We ran HSE06 on Tm2TeO6 [P42/mnm] and found that its volume is 13.1 Å³ per atom.

We ran r²SCAN+D4 on YBiTe3 [P21/m] and found that its volume is 35.6 Å³ per atom.